## gaseous La(NMe2)2(OH), name: bis(dimethylamido)(hydroxo)lanthanum
ωB97M-V//ωB97X-D3(BJ) results
La 6s share of the extra electron's orbital in the relaxed anion: 44 %
La 5d share of the extra electron's orbital in the relaxed anion: 17 %
share of the extra electron's orbital in the relaxed anion that lies outside the free atoms' occupied shells: 37 %
root-mean-square radius of the extra electron's orbital in the relaxed anion: 3.5 Å